Relaxed structures from a DFT study of Ge on C's site at the 90° Shockley partial in C (Fd-3m)

They can include metastable forms and reference structures, such as a clean host or a free molecule. Learned potentials proposed many of the starting structures, and made any amorphous part.

The defect in the dipole's cell (C575Ge, charge -2), relaxed in r2SCAN:
576
Lattice="12.3639 -12.4029 0.0097 13.8274 12.4029 -0.0127 0 0 10.0687" pbc="T T T"
C 12.925 -10.568 0.02
C 14.335 -10.039 0.02
C 9.916 -8.513 0.011
C 14.275 -8.497 0.014
C 11.364 -7.989 0.012
C 15.697 -7.968 0.01
C 6.923 -6.455 0.005
C 11.34 -6.437 0.01
C 15.68 -6.448 0.008
C 12.795 -5.927 0.011
C 12.813 -4.383 0.012
C 17.123 -4.442 0.006
C 18.56 -3.976 0.012
C 14.274 -3.881 0.011
C 5.4 -3.847 0.003
C 9.896 -3.839 0.007
C 18.563 -2.498 0.008
C 22.798 -2.389 0.002
C 9.959 -2.286 0.011
C 14.339 -2.339 0.013
C 15.797 -1.851 0.013
C 2.357 -1.814 0.018
C 11.475 -1.789 0.012
C 15.921 -0.295 0.012
C 24.061 -0.273 0.003
C 2.197 -0.246 0.037
C 11.627 -0.244 0.022
C 17.387 0.143 0.045
C 22.573 0.217 0.008
C 0.711 0.265 0.023
C 4.981 0.316 0.048
C 13.111 0.258 0.013
C 17.679 1.713 0.013
C 13.255 1.804 0.011
C 22.364 1.788 0.004
C 4.834 1.891 0.008
C 8.999 1.93 0.019
C 14.748 2.309 0.011
C 23.808 2.337 0.002
C 10.432 2.378 0.008
C 10.487 3.903 0.004
C 14.82 3.856 0.007
C 11.934 4.397 0.003
C 16.307 4.36 0.006
C 20.767 4.367 -0.006
C 11.953 5.931 0.001
C 16.32 5.919 0.002
C 9.073 6.446 0.001
C 13.399 6.443 0.001
C 17.79 6.444 0
C 9.061 7.963 0
C 13.377 7.986 -0.001
C 17.766 8.01 -0.003
C 10.485 8.483 -0.004
C 14.817 8.507 -0.001
C 14.752 10.054 0
C 11.835 10.558 -0.005
C 8.776 0.448 0.176
C 7.274 0.458 0.844
C 6.947 1.944 1.14
C 7.662 -3.811 1.235
C 7.673 -2.231 1.205
C 8.328 2.476 1.248
C 5.48 4.455 1.231
C 10.752 -10.579 1.272
C 12.176 -10.049 1.275
C 12.109 -8.503 1.272
C 16.424 -8.474 1.263
C 9.164 -7.995 1.269
C 13.542 -7.984 1.272
C 9.139 -6.434 1.265
C 13.52 -6.445 1.27
C 17.837 -6.446 1.254
C 19.282 -5.96 1.262
C 6.181 -5.935 1.267
C 10.606 -5.916 1.27
C 14.96 -5.936 1.269
C 19.276 -4.462 1.267
C 10.619 -4.361 1.27
C 14.976 -4.409 1.27
C 6.169 -4.345 1.259
C 12.099 -3.86 1.272
C 16.417 -3.922 1.268
C 20.691 -3.924 1.27
C 16.467 -2.401 1.273
C 20.661 -2.383 1.272
C 3.127 -2.321 1.276
C 12.166 -2.314 1.275
C 17.895 -1.933 1.277
C 22.072 -1.883 1.261
C 4.588 -1.761 1.284
C 13.649 -1.813 1.275
C 9.262 -1.738 1.253
C 17.934 -0.425 1.285
C 21.929 -0.365 1.255
C 13.778 -0.265 1.278
C 4.437 -0.2 1.345
C 9.515 -0.189 1.315
Ge 19.886 0.079 1.305
C 15.254 0.232 1.275
C 2.894 0.292 1.307
C 10.972 0.283 1.288
C 24.745 0.253 1.259
C 11.103 1.832 1.272
C 15.44 1.778 1.271
C 2.714 1.854 1.271
C 20.048 1.903 1.271
C 12.567 2.329 1.27
C 16.982 2.268 1.27
C 21.572 2.313 1.26
C 4.101 2.401 1.261
C 17.036 3.83 1.265
C 12.638 3.872 1.264
C 21.531 3.868 1.258
C 8.347 3.96 1.255
C 18.534 4.338 1.264
C 9.785 4.429 1.258
C 14.105 4.378 1.264
C 9.795 5.942 1.257
C 14.125 5.925 1.26
C 18.535 5.924 1.259
C 11.232 6.447 1.257
C 15.586 6.44 1.26
C 11.214 7.976 1.254
C 15.563 7.995 1.258
C 12.641 8.499 1.255
C 17.018 8.528 1.258
C 12.58 10.042 1.252
C 13.996 10.571 1.256
C 13.856 12.142 1.258
C 7.371 -0.158 2.319
C 6.206 2.469 2.436
C 12.928 -10.567 2.535
C 14.338 -10.036 2.537
C 9.918 -8.513 2.529
C 14.277 -8.496 2.531
C 11.365 -7.989 2.53
C 15.699 -7.973 2.527
C 6.923 -6.455 2.528
C 11.341 -6.437 2.529
C 15.682 -6.449 2.526
C 8.395 -5.914 2.522
C 12.796 -5.927 2.529
C 17.117 -5.948 2.52
C 12.814 -4.383 2.53
C 17.124 -4.441 2.526
C 8.396 -4.334 2.513
C 18.563 -3.974 2.526
C 14.274 -3.881 2.53
C 5.432 -3.817 2.523
C 9.89 -3.832 2.529
C 18.565 -2.494 2.543
C 22.807 -2.395 2.515
C 9.942 -2.276 2.535
C 14.34 -2.339 2.533
C 5.389 -2.22 2.516
C 15.798 -1.851 2.533
C 2.349 -1.816 2.53
C 11.466 -1.786 2.539
C 7.02 -1.697 2.453
C 15.92 -0.295 2.54
C 24.074 -0.275 2.513
C 2.191 -0.246 2.541
C 17.385 0.146 2.514
C 22.582 0.214 2.485
C 0.715 0.266 2.527
C 13.106 0.259 2.546
C 17.677 1.715 2.531
C 13.255 1.805 2.532
C 22.368 1.789 2.51
C 4.809 1.94 2.527
C 8.967 1.879 2.518
C 14.748 2.31 2.528
C 23.812 2.337 2.516
C 10.418 2.354 2.526
C 19.27 3.828 2.548
C 10.479 3.892 2.518
C 14.821 3.857 2.523
C 6.202 3.963 2.472
C 11.931 4.39 2.52
C 16.309 4.362 2.521
C 20.769 4.368 2.523
C 7.633 4.453 2.506
C 11.951 5.926 2.516
C 16.322 5.924 2.518
C 7.636 5.952 2.513
C 9.075 6.448 2.511
C 13.398 6.44 2.517
C 17.797 6.451 2.517
C 9.064 7.963 2.513
C 13.377 7.983 2.514
C 17.777 8.027 2.514
C 10.49 8.48 2.511
C 14.816 8.505 2.515
C 14.749 10.052 2.514
C 11.843 10.556 2.507
C 19.942 -1.951 2.648
C 11.616 -0.242 2.556
C 8.823 0.318 2.556
C 19.301 2.254 2.551
C 5.03 0.444 2.7
C 19.611 -0.507 3.081
C 6.521 0.453 3.378
C 18.136 -0.468 3.661
C 21.98 -0.315 3.741
C 6.85 1.932 3.672
C 10.755 -10.583 3.79
C 12.178 -10.05 3.792
C 12.11 -8.504 3.79
C 16.423 -8.468 3.79
C 9.165 -8.002 3.788
C 13.544 -7.984 3.79
C 9.139 -6.437 3.783
C 13.522 -6.443 3.788
C 17.841 -6.445 3.774
C 19.283 -5.955 3.782
C 6.18 -5.934 3.785
C 10.606 -5.918 3.786
C 14.964 -5.933 3.786
C 19.287 -4.455 3.788
C 10.62 -4.363 3.787
C 14.982 -4.404 3.788
C 6.169 -4.348 3.78
C 20.726 -3.969 3.796
C 12.101 -3.86 3.789
C 16.426 -3.914 3.786
C 7.657 -3.811 3.771
C 20.717 -2.474 3.818
C 16.475 -2.392 3.792
C 3.117 -2.33 3.782
C 12.171 -2.315 3.793
C 7.665 -2.228 3.754
C 17.903 -1.951 3.782
C 22.093 -1.895 3.768
C 4.556 -1.762 3.78
C 13.657 -1.811 3.793
C 9.223 -1.739 3.813
C 13.793 -0.264 3.8
C 4.288 -0.193 3.843
C 15.273 0.235 3.794
C 24.762 0.25 3.771
C 2.843 0.286 3.81
C 10.923 0.289 3.826
C 20.152 1.727 3.832
C 11.094 1.832 3.792
C 15.446 1.782 3.786
C 2.709 1.858 3.789
C 12.567 2.327 3.788
C 16.978 2.275 3.777
C 21.603 2.299 3.789
C 4.101 2.417 3.788
C 8.292 2.394 3.759
C 17.033 3.836 3.78
C 8.33 3.922 3.764
C 12.638 3.871 3.781
C 21.534 3.857 3.78
C 9.776 4.409 3.771
C 14.106 4.377 3.781
C 18.529 4.357 3.786
C 5.484 4.451 3.752
C 9.792 5.928 3.77
C 14.125 5.924 3.777
C 18.531 5.932 3.779
C 11.233 6.436 3.771
C 15.586 6.438 3.777
C 11.219 7.964 3.768
C 15.562 7.991 3.774
C 12.645 8.494 3.77
C 17.014 8.523 3.773
C 12.587 10.038 3.768
C 14.003 10.569 3.772
C 13.871 12.141 3.772
C 9.369 -0.193 3.862
C 20.526 0.158 3.965
C 6.428 -0.178 4.833
C 9.916 -8.521 5.048
C 14.279 -8.494 5.049
C 11.365 -7.99 5.049
C 15.701 -7.963 5.045
C 6.921 -6.459 5.044
C 11.34 -6.438 5.046
C 15.687 -6.438 5.044
C 8.395 -5.923 5.038
C 12.797 -5.925 5.047
C 17.127 -5.934 5.037
C 12.817 -4.38 5.048
C 17.143 -4.416 5.042
C 8.4 -4.346 5.029
C 14.281 -3.875 5.047
C 18.59 -3.933 5.048
C 5.399 -3.846 5.038
C 9.895 -3.84 5.043
C 22.825 -2.417 5.028
C 5.34 -2.291 5.029
C 9.958 -2.286 5.047
C 11.475 -1.789 5.049
C 15.821 -1.838 5.046
C 6.795 -1.723 4.964
C 15.993 -0.293 5.026
C 24.094 -0.283 5.024
C 17.532 0.18 4.998
C 22.651 0.19 4.993
C 17.702 1.729 5.014
C 13.26 1.804 5.049
C 22.383 1.758 5.039
C 4.834 1.89 5.043
C 19.273 2.234 5.039
C 14.755 2.308 5.046
C 23.816 2.33 5.041
C 6.208 2.448 4.968
C 10.432 2.378 5.042
C 19.271 3.818 5.036
C 10.487 3.902 5.036
C 14.822 3.855 5.042
C 6.198 3.952 5
C 7.631 4.441 5.021
C 11.935 4.396 5.037
C 16.308 4.357 5.04
C 20.762 4.354 5.035
C 7.637 5.942 5.026
C 11.954 5.928 5.034
C 16.32 5.919 5.037
C 9.083 6.427 5.03
C 13.4 6.441 5.034
C 17.789 6.446 5.036
C 9.079 7.926 5.033
C 13.38 7.984 5.032
C 17.765 8.011 5.032
C 10.5 8.462 5.023
C 14.818 8.506 5.033
C 14.754 10.053 5.034
C 11.854 10.545 5.024
C 12.929 -10.567 5.055
C 14.338 -10.037 5.055
C 18.629 -2.409 5.055
C 14.351 -2.331 5.05
C 20.081 -1.951 5.095
C 2.358 -1.814 5.052
C 2.198 -0.246 5.072
C 11.63 -0.244 5.062
C 0.716 0.265 5.058
C 4.98 0.316 5.083
C 13.12 0.259 5.055
C 8.999 1.929 5.053
C 8.775 0.447 5.211
C 20.412 -0.456 5.303
C 7.274 0.458 5.879
C 7.672 -2.231 6.24
C 21.887 -0.448 6.163
C 6.947 1.943 6.174
C 10.757 -10.584 6.307
C 12.179 -10.05 6.31
C 12.11 -8.503 6.307
C 16.425 -8.473 6.297
C 9.151 -8.024 6.303
C 13.545 -7.982 6.306
C 9.13 -6.447 6.3
C 13.525 -6.44 6.304
C 17.84 -6.444 6.288
C 19.281 -5.96 6.295
C 6.18 -5.935 6.301
C 10.603 -5.924 6.304
C 14.97 -5.926 6.303
C 19.288 -4.462 6.3
C 10.617 -4.364 6.304
C 14.991 -4.392 6.303
C 6.168 -4.345 6.293
C 20.726 -3.995 6.304
C 12.101 -3.86 6.306
C 16.443 -3.894 6.301
C 7.661 -3.811 6.269
C 20.728 -2.523 6.316
C 16.509 -2.354 6.303
C 3.126 -2.321 6.311
C 12.17 -2.313 6.31
C 17.964 -1.875 6.307
C 22.111 -1.944 6.284
C 4.587 -1.761 6.319
C 13.662 -1.809 6.309
C 9.262 -1.738 6.287
C 13.81 -0.266 6.311
C 18.139 -0.32 6.294
C 9.515 -0.189 6.35
C 15.329 0.236 6.307
C 19.608 0.151 6.336
C 24.748 0.247 6.293
C 2.893 0.292 6.343
C 10.972 0.283 6.323
C 19.926 1.694 6.313
C 11.104 1.833 6.307
C 15.466 1.778 6.304
C 2.714 1.854 6.306
C 21.546 2.211 6.294
C 12.57 2.329 6.305
C 16.997 2.262 6.303
C 4.101 2.401 6.296
C 8.328 2.474 6.283
C 17.041 3.827 6.299
C 21.501 3.817 6.29
C 12.639 3.872 6.299
C 8.348 3.958 6.29
C 18.534 4.342 6.298
C 9.787 4.423 6.293
C 14.107 4.378 6.298
C 5.481 4.455 6.265
C 9.801 5.931 6.292
C 14.125 5.924 6.295
C 18.534 5.926 6.293
C 11.236 6.441 6.293
C 15.586 6.439 6.295
C 11.221 7.968 6.29
C 15.563 7.994 6.293
C 12.645 8.495 6.291
C 17.018 8.529 6.293
C 12.586 10.037 6.288
C 13.999 10.568 6.292
C 13.857 12.14 6.295
C 4.436 -0.2 6.381
C 7.37 -0.158 7.353
C 8.395 -4.337 7.546
C 20.03 -1.953 7.545
C 7.019 -1.697 7.487
C 20.13 -0.498 7.48
C 24.051 -0.281 7.538
C 22.558 0.2 7.518
C 22.363 1.759 7.537
C 23.807 2.326 7.545
C 6.206 2.468 7.47
C 6.202 3.962 7.505
C 20.761 4.353 7.55
C 7.632 4.451 7.54
C 7.637 5.948 7.547
C 17.796 6.453 7.55
C 17.776 8.028 7.548
C 11.844 10.552 7.545
C 12.927 -10.568 7.57
C 14.337 -10.036 7.572
C 9.912 -8.524 7.56
C 14.277 -8.495 7.565
C 11.363 -7.993 7.563
C 15.7 -7.971 7.56
C 6.921 -6.461 7.557
C 11.34 -6.44 7.562
C 15.685 -6.445 7.559
C 8.392 -5.92 7.554
C 12.797 -5.926 7.562
C 17.122 -5.941 7.551
C 12.817 -4.38 7.562
C 17.135 -4.428 7.556
C 14.283 -3.875 7.562
C 18.573 -3.949 7.555
C 5.431 -3.816 7.557
C 9.89 -3.834 7.562
C 18.604 -2.443 7.562
C 22.815 -2.398 7.557
C 9.942 -2.276 7.568
C 14.354 -2.331 7.563
C 5.388 -2.219 7.55
C 2.348 -1.816 7.566
C 11.468 -1.786 7.571
C 15.825 -1.837 7.565
C 16 -0.292 7.585
C 2.188 -0.246 7.578
C 11.621 -0.242 7.585
C 17.541 0.181 7.613
C 0.71 0.265 7.565
C 8.822 0.318 7.59
C 13.118 0.259 7.573
C 17.703 1.729 7.593
C 13.261 1.805 7.563
C 4.809 1.94 7.562
C 8.967 1.879 7.552
C 19.27 2.238 7.576
C 14.757 2.308 7.561
C 10.418 2.354 7.561
C 19.27 3.818 7.562
C 10.479 3.892 7.555
C 14.824 3.856 7.557
C 11.931 4.391 7.556
C 16.311 4.358 7.557
C 11.951 5.926 7.553
C 16.323 5.923 7.552
C 9.082 6.43 7.552
C 13.398 6.44 7.553
C 9.076 7.929 7.552
C 13.377 7.983 7.551
C 10.494 8.472 7.551
C 14.815 8.505 7.551
C 14.748 10.052 7.551
C 5.03 0.444 7.734
C 6.521 0.453 8.413
C 20.466 0.154 8.691
C 6.85 1.932 8.706
C 10.745 -10.584 8.822
C 12.173 -10.052 8.826
C 12.107 -8.505 8.823
C 16.422 -8.469 8.823
C 9.162 -8.004 8.817
C 13.542 -7.985 8.823
C 9.138 -6.439 8.814
C 13.521 -6.445 8.821
C 17.839 -6.447 8.805
C 19.281 -5.956 8.811
C 6.179 -5.934 8.815
C 10.606 -5.919 8.818
C 14.963 -5.935 8.818
C 19.281 -4.458 8.814
C 10.62 -4.363 8.819
C 14.981 -4.405 8.819
C 6.168 -4.348 8.812
C 20.719 -3.967 8.81
C 12.101 -3.86 8.82
C 16.423 -3.916 8.818
C 7.657 -3.812 8.804
C 20.7 -2.472 8.795
C 16.473 -2.392 8.821
C 3.117 -2.33 8.817
C 12.172 -2.315 8.823
C 7.665 -2.228 8.787
C 17.902 -1.956 8.837
C 22.073 -1.881 8.812
C 4.555 -1.762 8.815
C 13.659 -1.811 8.821
C 9.223 -1.739 8.846
C 13.796 -0.264 8.821
C 21.939 -0.308 8.81
C 15.28 0.234 8.822
C 2.842 0.286 8.844
C 24.733 0.251 8.81
C 20.134 1.722 8.788
C 11.095 1.832 8.825
C 15.448 1.781 8.823
C 2.708 1.857 8.823
C 12.568 2.327 8.82
C 16.979 2.273 8.83
C 21.591 2.293 8.801
C 4.1 2.416 8.822
C 8.292 2.394 8.794
C 17.034 3.835 8.819
C 8.33 3.923 8.8
C 12.638 3.871 8.816
C 21.529 3.853 8.805
C 5.483 4.45 8.784
C 9.776 4.409 8.811
C 14.106 4.377 8.815
C 18.529 4.357 8.81
C 9.791 5.93 8.812
C 14.125 5.924 8.812
C 18.531 5.931 8.807
C 11.231 6.44 8.811
C 15.585 6.438 8.811
C 11.214 7.97 8.809
C 15.561 7.992 8.809
C 12.641 8.498 8.809
C 17.014 8.523 8.807
C 12.58 10.043 8.808
C 13.998 10.571 8.81
C 13.857 12.141 8.81
C 4.287 -0.193 8.877
C 9.369 -0.193 8.895
C 10.924 0.289 8.856
C 18.141 -0.474 8.973
C 19.612 -0.509 9.629
C 6.428 -0.178 9.867
C 19.941 -1.954 9.984
C 6.795 -1.723 9.998
C 6.208 2.449 10.003
C 6.198 3.954 10.034
C 8.397 -5.918 10.07
C 17.116 -5.947 10.069
C 8.401 -4.344 10.062
C 5.341 -2.292 10.063
C 19.295 2.252 10.061
C 19.268 3.827 10.05
C 7.631 4.444 10.055
C 7.635 5.947 10.06
